DFT results

Calculations on Sn on Hf's site next to W on Hf's site in monoclinic HfO2 (P21/c) (charge -2, spin 1, about C1 symmetry, nucleus: Hf with 7 O at 2.06 to 2.26 Å, 3.39 Å from the atom with the most spin) with DD-PBE0 on HSE06 geometries yield a net spin on the atom (in its Voronoi cell) of 0.004 electrons.
Calculations on a lanthanum dopant on a zirconium site complexed with a tungsten dopant on a hafnium site in HfZrO₄ (Pc) (polar orthorhombic phase, Hf and Zr in alternate (001) planes, charge 0, spin 1/2, about C1 symmetry, nucleus: Hf with 7 O at 2.04 to 2.25 Å, 3.84 Å from the atom with the most spin) with PBEsol on HSE06 geometries yield a net spin on the atom (in its Voronoi cell) of 0.004 electrons.
Calculations on a fluorine dopant on a carbon site complexed with a scandium dopant on a silicon site in 4H-SiC (4H polytype, charge +1, spin 1/2, on the hexagonal site of C and the quasi-cubic site of Si, about Cs symmetry, nucleus: Sc with 4 C at 2.08 to 2.94 Å and 1 F at 2.12 Å, part of the defect, 3.0 Å from the atom with the most spin) with DD-PBE0 on HSE06 geometries yield a net spin on the atom (in its Voronoi cell) of 0.099 electrons.
With PBEsol on HSE06 geometries, we obtain for an osmium dopant on a zirconium site in monoclinic ZrO₂ (charge +1, spin 3/2, about C1 symmetry, nucleus: Zr with 7 O at 2.04 to 2.35 Å, 3.38 Å from the atom with the most spin) a net spin on the atom (in its Voronoi cell) of 0.013 electrons.
With HSE06, we obtain for a substitutional nitrogen dopant complexed with a substitutional selenium dopant in Si (charge 0, spin 1/2, about C3v symmetry, nucleus: Si with 1 N at 1.83 Å and 3 Si at 2.36 to 2.43 Å, 4.62 Å from the atom with the most spin, mean of 3 alike) (remark: the cell is far too small for this state; sensitive to the k-mesh) a net spin on the atom (in its Voronoi cell) of 0.020 electrons, a net p spin on the atom (in its PAW sphere) of 0.003 electrons and a net d spin on the atom (in its PAW sphere) of 0.001 electrons.
With DD-PBE0 on HSE06 geometries, we obtain for a lanthanum dopant on a hafnium site complexed with a phosphorus dopant on a silicon site in tetragonal HfSiO₄ (I4₁/amd) (charge -1, spin 1/2, about C1 symmetry, nucleus: La with 8 O at 2.31 to 2.49 Å, part of the defect, 3.84 Å from the atom with the most spin) (remark: this charge is never the stable one) a net spin on the atom (in its Voronoi cell) of 0.001 electrons.
With DD-PBE0 on HSE06 geometries, we obtain for a boron dopant on a gallium site complexed with an iron dopant on a gallium site in GaN (charge -1, spin 2, about C1 symmetry, nucleus: Fe with 4 N at 2.04 to 2.08 Å, part of the defect and with the most spin) a net spin on the atom (in its Voronoi cell) of 3.603 electrons.
Calculations on a substitutional ruthenium dopant in Ge (at the measured lattice, charge -1, spin 1/2, about C3v symmetry, nucleus: Ru with 4 Ge at 2.34 to 2.37 Å, part of the defect and with the most spin) with r2SCAN on HSE06 geometries (remark: sensitive to the k-mesh) yield a net spin on the atom (in its Voronoi cell) of 0.350 electrons.